{"formula": "triclinic RuAs₃O₉", "sg": "P1̄", "xc": "DFT (r2SCAN)", "average Bader volume of Ru [Å³]": 11.9, "average Bader volume of As [Å³]": 8.1, "average Bader volume of O [Å³]": 16.1}
{"formula": "tetragonal Ba₂CuAg₃Sb₄", "sg": "P4̄m2", "case": "antimony-121 Mössbauer spectra", "xc": "r2SCAN+rVV10", "average Mössbauer isomer shift (IS) referenced to InSb [mm/s]": -0.24}